{"compound": "diopside (MgCaSi2O6)", "space_group": "C2/c, #15", "system": "Bi incorporated on the Mg sublattice (BiMg), 1/4 substitution", "method": "PBEsol", "total magnetic moment per cell [Bohr magnetons]": 1, "largest local spin magnetic moment μ_spin [Bohr magnetons]": 0.302}
{"compound": "CuI", "space_group": "R3m, #160", "system": "Zn incorporated on the Cu sublattice (ZnCu) (site 4 of 4), dopant: Zn, 6.25%", "method": "PBEsol", "remark": "doubtful: the moment doesn't fit the electron count, so bands are partly filled on this k-mesh", "total magnetic moment per cell [Bohr magnetons]": 0.589, "largest local spin magnetic moment μ_spin [Bohr magnetons]": 0.159}